{"compound": "PtHI", "space_group": "Ama2", "method": "r2SCAN shifted to the HSE06 gap with spin–orbit coupling", "refractive index for 589 nm light polarised parallel to the a-axis": 4.59, "refractive index along the b axis at 589 nm": 3.51, "refractive index for 589 nm light polarised parallel to the c-axis": 2.40}